Computed values

* NiCrS₂ in R3m, No. 160: r2SCAN+rVV10 mass per unit volume 4.72 g/cc, decomposition energy ΔEd (compound minus competing phases) 66 meV atom⁻¹, cohesive energy 4.44 eV/atom, N(EF) 0.54 per eV per atom
* Rb₃MnO₄ in I4̄2m, No. 121: DFT-PBE site magnetic moment (max.) 1.39 μB, net magnetization 0.00 T, FM stabilisation energy against the most favourable competing order -2 meV per magnetic atom
* Pb₃HgS₄ in Amm2, No. 38: PET-MAD, harmonic (on a structure that the potential relaxed and DFT didn't) lowest zone-center optical phonon frequency (MLIP, imaginary shown as negative) 13 cm⁻¹, ω_max(Γ) (MLIP, no LO-TO splitting) 352 cm⁻¹, lowest vibrational wavenumber among modes that double the unit cell (machine-learned force field, negative when imaginary) 6 cm⁻¹, maximum phonon frequency (machine-learning potential) 352 cm⁻¹
* K2TiO3 in Cmc21: DFT-r2SCAN magnetic moment 0.00 μB per atom
* CaMgCu2As2 in P4/nmm: DFT-HSE06 magnetic moment 0.00 μB per atom
* LaPt₂SnSi in P4/nmm, No. 129: DFT-r2SCAN magnetic moment 0.00 μB per atom
* TaMo in Pm3̄m, No. 221: DFT-r2SCAN magnetic moment 0.00 μB per atom
* La₂BiO₃Br₃ in C2/m, No. 12: DFT-HSE06 calculated Eg (direct) 5.11 eV